Calculated properties

Within r²SCAN, for one domain at 0 K, HoGaO3 (P63cm) is found to have a size of the longitudinal piezoelectric coefficient d along c of 0.3 pC/N.
barium perrhenate (I-4m2, No. 119) was studied in HSE06, where its calculated least direct gap equals 5.58 eV.
Within HSE06, lithium aluminum tetrabromide (P21/m, No. 11) is found to have a calculated band gap of 5.63 eV.
SbS3F5 (C2) was studied in HSE06, where its calculated band gap equals 1.32 eV.
germylpotassium (Cm, No. 8) was studied in HSE06, where its calculated band gap equals 3.34 eV.
Rb2TeI2Cl4 (P-1, No. 2) was studied in r²SCAN with spin-orbit coupling, where its band gap with spin-orbit coupling in r2SCAN equals 1.94 eV.
Dion–Jacobson CsBa2Ta3O10 was studied in r2SCAN, where its electronic permittivity by r2SCAN equals 4.05.
Within HSE06, bismuth(III) chloride (R-3c, No. 167) is found to have a calculated band gap of 2.97 eV.
Within r²SCAN+rVV10, Si(NH2)2 (Cmc21, No. 36) is found to have a volume of 8.9 Å³ per atom.
Within r2SCAN, zinc nickel cyanide (Cmcm, No. 63) (treated as non-magnetic) is found to have a density of 2.28 g/cm³ and a cohesive energy of 5.35 eV/atom.
BiAsO3 (P21/c, No. 14) was studied in HSE06+D3, where its formation energy equals -1.24 eV per atom.
KTeO3 (Fm-3m) was studied in HSE06, where its calculated band gap equals 0.54 eV.
Within r2SCAN, radium niobium oxide (RaNbO3) (R-3m, No. 166) is found to have a net magnetic moment of 0.07 μB per atom.
Within HSE06, bismuth(I) chloride (C2/m, No. 12) is found to have a calculated least direct gap of 1.10 eV.
lithium niobite (R3m, No. 160) (temperature: 300, grain: 20) was studied in Boltzmann equation in PET-MAD, on a structure that the potential relaxed and DFT didn't, where its share of the lattice thermal conductivity that is tunnelling between modes at 300 K by the Boltzmann equation in a learned potential equals 1 %, its share of the heat-carrying phonons' scattering that is by four-phonon collisions at 300 K by the Boltzmann equation in a learned potential equals 19 %, its free path beyond which half of the heat is carried at 300 K by the Boltzmann equation in a learned potential equals 26.5 nm and its mean lattice thermal conductivity in grains of 20 nm at 300 K by the Boltzmann equation in a learned potential equals 7.69 W/(m K).
Within r²SCAN+rVV10, barium rhodium palladium iodide (Ba2RhPdI) (P-6m2, No. 187) is found to have a density of 6.28 g/cm³, a cohesive energy of 4.18 eV/atom and a states at Fermi level of 0.21 per eV per atom.